DFT results

crystal  case  method  remark  segregation energy relative to the slab center (negative = favorable) [eV per Ti]
substrate-free Hf0.5Zr0.5O2 film 6 cation layers thick, cut parallel to the (001) plane of the antipolar Pbca crystal  indexed on a 10.0 × 5.2 × 5.1 Å cell, Hf and Zr in alternate planes, bare, doped with 1 Ti for Hf per 53 Å² cell, dopants in the outermost cation layer  one-shot HSE06 on r²SCAN+rVV10 orbitals and geometries  the same calculation in r2SCAN+rVV10 missed its lab check  -1.145